GaAs [F-43m], nitrogen replacing arsenic at the gallium core of the Lomer edge dislocation, Burgers vector 1/2⟨110⟩, line along ⟨110⟩, glide plane (001), core structure: 5/7 ring, one defect per 16.0 Å of line by HSE06 on r2SCAN geometries (remark: the same calculation in r2SCAN missed its lab check in Si; the crystal between the cell's cores is strongly sheared) -> defect–dislocation binding energy for q = 0, positive for attraction 1.16 eV
GaP [F-43m], substitutional In on the Ga site at the Ga core of a Lomer dislocation, Burgers vector 1/2⟨110⟩, line along ⟨110⟩, glide plane (001), core structure: 5/7 ring, one defect per 15.4 Å of line by r²SCAN (remark: this method missed its lab check in Si; the crystal between the cell's cores is strongly sheared) -> defect–dislocation binding energy for q = 0, positive for attraction 0.53 eV
SiC [F-43m], tungsten replacing silicon at the carbon core of the Lomer edge dislocation, Burgers vector 1/2⟨110⟩, line along ⟨110⟩, glide plane (001), core structure: 5/7 ring, one defect per 12.3 Å of line by HSE06 on r2SCAN geometries (remark: the same calculation in r2SCAN missed its lab check in Si; may be much too strong, as the cell's other dislocations add to the shear; the crystal between the cell's cores is strongly sheared) -> dislocation binding energy for a Fermi level 0.34 eV above the valence band maximum, positive if attractive 0.83 eV, dislocation binding energy for a Fermi level 2.18 eV above the valence band maximum, positive if attractive 1.70 eV
InP [F-43m], undissociated screw dislocation with interstitial H at its core,, Burgers vector 1/2⟨110⟩, line along ⟨110⟩, core structure: glide set, reconstructed with a double period, one defect per 16.7 Å of line by dielectric-dependent r2SCAN hybrid on r2SCAN geometries (remark: the same calculation in r2SCAN missed its lab check in Si) -> defect–dislocation binding energy for q = +1, positive for attraction 1.06 eV
Ge [Fd-3m], interstitial He at the Lomer edge dislocation, Burgers vector 1/2⟨110⟩, line along ⟨110⟩, glide plane (001), core structure: 5/7 ring, one defect per 16.1 Å of line by dielectric-dependent r2SCAN hybrid on r2SCAN geometries (remark: the same calculation in r2SCAN missed its lab check in Si; an electronic state is unsure; the crystal between the cell's cores is strongly sheared) -> defect–dislocation binding energy for q = 0, positive for attraction 0.56 eV
Si [Fd-3m], substitutional Nb on the Si site at the 90° Shockley partial dislocation, Burgers vector 1/6⟨112⟩, line along ⟨110⟩, glide plane (111), core structure: glide set, with the double-period reconstruction, one defect per 15.4 Å of line by HSE06 on r2SCAN geometries (remark: the same calculation in r2SCAN missed its lab check) -> defect–dislocation binding energy for q = 0, positive for attraction 1.43 eV, defect–dislocation binding energy for q = +1, positive for attraction 1.31 eV, defect–dislocation binding energy for q = -1, positive for attraction 1.33 eV
GaN [P6_3mc], Be substituting for Ga at an a-type threading edge dislocation (TED), Burgers vector 1/3⟨11-20⟩, line along [0001], glide plane (1-100), core structure: 5/7 ring, one defect per 10.4 Å of line by r²SCAN (remark: this method missed its lab check in Si) -> dislocation binding energy for a Fermi level 1.14 eV above the valence band maximum, positive if attractive 1.80 eV, dislocation binding energy for a Fermi level 1.99 eV above the valence band maximum, positive if attractive 1.05 eV
AlAs [F-43m], Si on As's site at the Al core of the 30° Shockley partial, Burgers vector 1/6⟨112⟩, line along ⟨110⟩, glide plane (111), core structure: glide set, with its core atoms paired along the line, one defect per 16.1 Å of line by r²SCAN (remark: this method missed its lab check in Si; includes the potential of a charged line, which depends on the cell) -> defect–dislocation binding energy at midgap E_F, q = +1 at the core and q = -1 in the bulk, positive for attraction 0.31 eV, defect–dislocation binding energy for q = -1, positive for attraction 0.05 eV